Simulation summary

Calculations on Al(C₂H₅)Cl(ads) → AlCl(ads) + C₂H₅(ads) on γ-TiAl(110) with Al termination with r²SCAN+rVV10//rev-vdW-DF2 (remark: this method puts whole depositions too far uphill; the slab's lower magnetic state isn't used) yield a reaction energy with each species adsorbed separately of 0.39 eV.

With ωB97X-D3(BJ), we obtain for gaseous CrH2⁺ (sextet, rearranged, cation of: chromium dihydride) a shortest chromium–hydrogen distance of 2.063 angstrom and a H-Cr-H bond angle of 21 deg.

With r²SCAN+rVV10//rev-vdW-DF2, we obtain for CH₃CNCH₂* → CH₂CNCH₂* + H* on Ni/Si-terminated NiSi(111) (remark: the same calculation in rev-vdW-DF2 missed its lab check) a reaction barrier measured from the adsorbed reactant of 0.95 eV.

With r²SCAN on r²SCAN+rVV10 geometries, we obtain for the reaction Ta-O + H2O → Ta-OH + H-O of one molecule with one Ta-O bond in Ta₂O₅ (amorphous) (single reaction site picked for a low TS: breaking bond 1.85 Å, first shell of attacked Ta 5 O, first shell of leaving O 2 Ta, angle at leaving atom 134°) (remark: the same calculation in r2SCAN+rVV10 missed its lab check on reaction energies; a learned potential made the glass; other bonds change too; the search is unsure in glasses with a metal; the attacked bond doesn't fully break) a Δ_rE relative to the infinitely separated molecule and glass, negative if exoergic of -0.62 eV.

Calculations on an unsupported (001) nanosheet comprising 4 cationic layers of m-ZrO₂ (P21/c) (27 Å² surface cell, 2 H₂O added to each of the top and bottom faces) with HSE06 on r²SCAN+rVV10 geometries (remark: not checked against measurements; sensitive to the arrangement of H; the k-mesh can miss a band edge) yield an ionisation potential averaged over the two faces of 7.23 eV, an electron affinity χ (two-surface average) of 1.84 eV and a calculated VBM–CBM gap (counting any surface states) of 5.39 eV.

With HSE06 on r²SCAN geometries, we obtain for GaN:Te (P63mc, [Te] = 1.2×10²¹ cm⁻³, 2.78% of N sites) (periodic dopants in charge state q = 0, undoped lattice parameters from r2SCAN, w/o SOC) (remark: not checked against measurements; the valence band edge is ill-defined) a mean energy of the Te p level in the valence band (above the valence band edge) of -0.17 eV, a bottom of the Te p level in the valence band (above the valence band edge) of -0.30 eV, a top of the Te p level in the valence band (above the valence band edge) of -0.13 eV, a filling of the Te p level in the valence band of 100 % and a share on Te of the Te p level in the valence band of 28 %.

With ωB97M-V without VV10//ωB97X-D3(BJ), we obtain for gaseous GaH2Br (name: bromodihydridogallium) (remark: not checked against measurements) a static electronic polarizability (α_xx + α_yy + α_zz)/3 of 7.78 Å^3.

Calculations on the Σ21 (4-21)[11-2] symmetric tilt grain boundary in CsCl-type RhAl with PBEsol (remark: not checked against measurements) yield an interfacial work of separation of 3.26 J m-2.

Calculations on the reaction [C4H9S]* + Hf(OtBu)4 → OtBu* + [C4H9S]Hf(OtBu)3* (Hf(OtBu)4 = tetrakis(tert-butoxo)hafnium) at a full inhibitor layer of butanethiol (bound by BuSH → C4H9S* + ½ H2; 6.1 per nm²), less one molecule per cell, on bare Cu(111) (1.48 nm² cell, gas at 10 Pa) with transition-state theory on rev-vdW-DF2//r²SCAN+rVV10 (remark: not checked against measurements; a higher saddle may lie on the way; a surface atom is drawn up, over an unknown barrier; an inhibitor lifts off the surface, over an unknown barrier; an unconfirmed saddle; with estimated vibrations) yield a log k (base 10, k in s⁻¹) for the surface reaction from the adsorbed state at 250 °C of -12.1.

With PBEsol + Boltzmann transport with a constant mean free path, we obtain for orthorhombic CaPdIn in Pnma, orthorhombic (r²SCAN geometry, b < a < c setting) (remark: the same calculation in r2SCAN missed its lab check; so anisotropic that a polycrystal's value can lie far from the mean) a 1/(e·abs(mean R_H)) at 295 K of 3.33 ×10²² cm⁻³ and a μ_H/λ at 295 K (mean free path λ in nm) of 1.14 cm2/V·s.

Calculations on gas-phase negative ion formation via e⁻ + HfH₂ → HfH⁻ + H with ωB97M-V//ωB97X-D3(BJ) (remark: not checked against measurements; spin-contaminated) yield a thermodynamic threshold energy at 0 K of 2.67 eV.

With r2SCAN, we obtain for an In atom (bonded to 6 O at 2.11 to 2.42 Å) in amorphous In-Ga-Zn oxide (In:Ga:Zn = 4:1:1) (defect-free, quenched sample 4) (remark: such values missed their lab check, which had only other elements; a learned potential made the glass) a C_Q(¹¹⁵In) of -99 MHz and an electric-field-gradient (EFG) asymmetry η of 0.52.

With r²SCAN+rVV10, we obtain for the reaction SiH2Cl2(g) → SiH2Cl* + Cl* (dissociative adsorption) at the two atoms of one dimer (bare Ge and bare Ge) on otherwise H-covered Ge(001)-2×1 (2.56 nm² cell) a d(Si–Ge) at the TS (bond formed) of 2.64 angstrom, a d(Cl–Ge) at the TS (bond formed) of 2.41 angstrom, a TS bond length of the Si–Cl bond that is cleaved of 2.31 angstrom and a lower bound on the imaginary frequency of the transition state of 82 cm⁻¹.

Calculations on S_O in B-niobium pentoxide in C2/c, monoclinic (site 8f (2 × Nb, mean bond length 1.94 Å)) with DD-RSH-CAM yield an ε(+4/0) − E_v of 3.40 eV and an E_c − ε(+4/0) of 1.57 eV.

Calculations on an O atom (bonded to 2 In and 1 Ga at 1.97 to 2.08 Å) in reduced-density amorphous InGaZnO₄ (ρ = 5.24 g cm⁻³) (quenched sample no. 6, free of defects) with r²SCAN with semicore states (remark: such values missed their lab check; a learned potential made the glass) yield a ¹⁷O quadrupolar coupling constant C_Q of 4.81 MHz.

Calculations on the Niᵢ–Zn_Si center in diamond cubic silicon in Fd3̄m, cubic (total magnetic moment 2 μB for q = 0 and 1 μB for q = -1) with HSE06 (remark: the spin is unsure; such energies were too low in their lab check) yield a vertical photoluminescence energy for electron capture at charge 0 of 0.41 eV, an E_abs for electron photoemission to the conduction band from q = -1 (vertical) of 0.61 eV, a vertical emission energy for radiative capture of a hole by the defect in charge state -1 of 0.53 eV and a vertical valence-band-to-defect transition energy, initial charge 0 of 0.73 eV.